First-principles data

Crystal, System, Method, Remark, Result
dimerized Si(100) (2×1) with a single Cl chemisorbed on every dimer atom, "one impact of a neutral 5 eV Cl atom, incident along the normal, aimed at a point 0.1 Å from the highest Si atom, on a line that passes 0.75 Å from Cl 1.9 Å above the top and 0.10 Å from Si at the top, slab at 0 K, at the moment of the greatest force on the projectile", r2SCAN molecular dynamics, "one trajectory, not a mean", "force on the projectile 8.7 eV/Å; distance from the projectile to the nearest Cl atom 1.85 Å; depth of the projectile (below the host's highest atom, negative above it) -3.44 Å; kinetic energy of the projectile 1.86 eV"
Pt(111) without adsorbates, "one impact of a neutral 6.8 eV Xe atom, incident at 45° from the normal, on a line that passes 1.30 Å from Pt at the top and 0.93 Å from Pt at the top, slab at 0 K, at the moment of the greatest force on the projectile", r2SCAN molecular dynamics, "one trajectory, not a mean", "force on the projectile 10.1 eV/Å; distance from the projectile to the nearest Pt atom 2.20 Å; depth of the projectile (below the host's highest atom, negative above it) -1.82 Å; kinetic energy of the projectile 3.04 eV"
W(100) without adsorbates, "one impact of a neutral 8 eV He atom, incident along the normal, on a line that passes 1.46 Å from W at the top and 1.59 Å from W at the top, slab at 0 K, at the moment of the greatest force on the projectile", r2SCAN molecular dynamics, "one trajectory, not a mean", "force on the projectile 9.7 eV/Å; distance from the projectile to the nearest W atom 1.49 Å; depth of the projectile (below the host's highest atom, negative above it) 0.12 Å; kinetic energy of the projectile 1.37 eV"